Simulation summary

diffusion of the pair of substitutional Mg and a vacancy on Al sites along the Σ5 (310)[001] symmetric tilt grain boundary in L12 Al3Sc was studied in PBEsol (remark: not checked against measurements), where its segregation energy from the same defect in bulk Al3Sc (negative if bound) equals -1.35 eV.

diffusion of the interstitial O along the metastable form of the coincidence interface of Al3Sc(111) with N-terminated wurtzite AlN(000-1) (matched at 4:13 surface cells, rotated by 13.9°, AlN strained by 3.2% and 3.2%) was studied in PBEsol (remark: the same calculation in r2SCAN missed its lab check; an idealized interface; the clean interface may be only metastable), where its segregation energy from the same defect in bulk Al3Sc (negative if bound) equals -2.04 eV.

Within PBEsol, diffusion of the interstitial N along the coincidence interface of Al3Sc(111) with N-terminated TiN(111) (1:4 coincidence cell, rotation angle 0°, TiN strained by -3.4% and -3.4%) (remark: the same calculation in r2SCAN missed its lab check; an idealized interface) is found to have a segregation energy from the same defect in bulk Al3Sc (negative if bound) of 0.03 eV.